| formula | space group | case | method | remark | distance between Au and its nearest neighbor Zr in the -3 charge state [Å] | distance of the Au atom from the lattice site, charge -3 [Å] |
|---|---|---|---|---|---|---|
| PbZrO3 | Pbam | Au-for-Pb substitution (Au_Pb), on the 4h site with 8 O neighbours at a mean 2.73 Å | DD-RSH-CAM | this charge state isn't settled | 3.02 | 0.86 |